Computed values

1. cesium rubidium magnesium chloride (CsRb2Mg2Cl7) (I4/mmm, tetragonal): r2SCAN+rVV10 electron band mass 0.45 m0
2. niobium copper nitride (Nb3Cu2N) (P4132, cubic): r2SCAN absorption cross section per unit volume of a small sphere in water from 400 to 700 nm 12 μm²/μm³, absorption cross section per unit volume of a small sphere in water from 700 to 1350 nm 4.7 μm²/μm³